MoCs2OF5 [No. 107] by PET-OMat-S+D3(BJ) (machine-learned potential) -> compression modulus 15 GPa
WHfTiC3 [No. 44] by AM05 -> volume per atom 10.6 A^3/atom